Simulation summary

## Ru4FeAl3 (P4/mmm), -1.5% uniaxial strain along [001]
DFT-r2SCAN results
V/N: 13.1 Å^3/atom